First-principles data

When TiNi4S4 (I-42m) is calculated with DFT (LDA), the DOS within ~0.2 eV of E_F is 0.748 states/eV per atom.
We ran DFT (LDA) on Mo2Ni (I4/mcm, No. 140) (ε_biax = -1.6% in the (001) plane) and found that its DOS within ~0.2 eV of E_F is 1.071 states/eV per atom.
We ran DFT-PBEsol on Y6As2SbBi3 (C2/m, No. 12) (under an applied pressure of 3 GPa) and found that its DOS within ~0.4 eV of E_F is 0.188 states/eV per atom.
We ran hybrid DFT (HSE06) on SnPb2O4 (Pmc21, No. 26) and found that its calculated VBM–CBM gap is 1.29 eV.
We ran optB88-vdW on In2CuSn (Fm-3m, No. 225) (under an applied pressure of 4 GPa) and found that its calculated VBM–CBM gap is 0.00 eV.
When TlNO2 (P3121, No. 152) (ε_biax = +2.4% in the (0001) plane) is calculated with SG4, the strain-induced change in total energy is 1.377 meV atom⁻¹ and the average in-plane stress (σ_xx + σ_yy)/2 (tensile > 0) is 0.828 GPa.
When CrSn2 (P6222, No. 180) (ε_biax = +0.75% in the (0001) plane) is calculated with DFT-PBEsol, the DOS within ~0.2 eV of E_F is 0.708 states/eV per atom, the degree of spin polarisation around E_F is 11.17 %, the highest spin magnetic moment among all atomic sites is 2.534 Bohr magnetons, the strain-induced change in total energy is 0.755 meV atom⁻¹ and the average in-plane stress (σ_xx + σ_yy)/2 (tensile > 0) is 1.097 GPa.
When MnPt7 (I4/mmm, No. 139) is calculated with AM05, the DOS within ~0.2 eV of E_F is 1.149 states/eV per atom, the degree of spin polarisation around E_F is 22.79 % and the highest spin magnetic moment among all atomic sites is 3.560 Bohr magnetons.
When HfRuGa2 (Cmcm, No. 63) (in the unit cell of HfCoGa2) is calculated with GAM, the DOS within ~0.2 eV of E_F is 0.720 states/eV per atom.
When TaMoPt8 (Cmmm, No. 65) is calculated with DFT (r2SCAN) (remark: doubtful: the average over energy may be far from the value at the Fermi level itself, and can even change the other way), the DOS within ~0.2 eV of E_F is 1.030 states/eV per atom.
When Sc2GeTe (P-3m1) is calculated with MACE-MPA-0 (machine-learned potential), the transverse sound velocity v_t of the polycrystalline aggregate is 2.475 km s⁻¹ and the Debye temperature from elastic wave velocities is 286.3 K.
When SrPtPb (P63/mmc, No. 194) is calculated with DFT-PBEsol (remark: doubtful: it relaxed to a cell whose proportions differ from the given one's by over 8%), the V/N is 25.1 Å³ per atom.